Calculated properties

Calculations on the (010) surface of NbW2SiGe5 (Cm) (9.3 Å film) with GGA-PBE yield a density of electronic states g(E) within roughly 0.2 eV on either side of the Fermi level of 0.684 states/eV per atom. Calculations on the (110) surface plane of titanium (#225) (22.9 Å slab) with LDA yield a density of electronic states g(E) within roughly 0.2 eV on either side of the Fermi level of 1.649 states/eV per atom. With GGA-PBEsol, we obtain for the (0001) surface of Rh3Al (P63/mmc) (6.5 Å film) a density of electronic states g(E) within roughly 0.2 eV on either side of the Fermi level of 1.335 states/eV per atom. With GGA-PBEsol, we obtain for the (100) surface of LiBe2PbGe (P4/nmm) (3.9 Å film) (remark: doubtful) a density of electronic states g(E) within roughly 0.2 eV on either side of the Fermi level of 0.379 states/eV per atom. With GGA-PBE, we obtain for the (100) surface plane of Pd$_2$Ni$_3$ (#12) (7.4 Å slab) a density of electronic states g(E) within roughly 0.2 eV on either side of the Fermi level of 1.694 states/eV per atom, a DOS spin polarization near E$_F$ of -81.16 % and a highest spin moment of any atom of 0.892 μB. Calculations on the (100) surface plane of WMoSi$_4$ (#12) (7.8 Å slab) with GGA-PBE yield a density of electronic states g(E) within roughly 0.2 eV on either side of the Fermi level of 0.517 states/eV per atom. With GGA-PBEsol, we obtain for the (110) surface plane of CoPdNi (#107) (3.7 Å slab) a density of electronic states g(E) within roughly 0.2 eV on either side of the Fermi level of 1.381 states/eV per atom, a DOS spin polarization near E$_F$ of -73.46 % and a highest spin moment of any atom of 1.982 μB. With rSCAN, we obtain for Ba$_3$Sr (#225) a density of electronic states g(E) within roughly 0.2 eV on either side of the Fermi level of 1.368 states/eV per atom and a mean Fermi velocity ⟨v$_F$⟩ of 2.766 10⁵ m/s.